First-principles data

Nb<sub>2</sub>SnPbO<sub>6</sub> (P4/mmm) by revPBE -> mean density of states in a window of roughly ±0.2 eV centred on E<sub>F</sub> 0.411 states/eV per atom
MoK<sub>2</sub>Cl<sub>3</sub>Br<sub>3</sub> (R3m), under uniaxial strain of -1.5% in the [0001] direction by PBE -> mean density of states in a window of roughly ±0.2 eV centred on E<sub>F</sub> 0.614 states/eV per atom, spin polarization near the Fermi level 100 %, max. atomic spin moment m<sub>s</sub> 1.630 Bohr magnetons, strain energy E<sub>s</sub> 0.545 meV per atom, uniaxial stress (+ tensile, − compressive) -0.277 GPa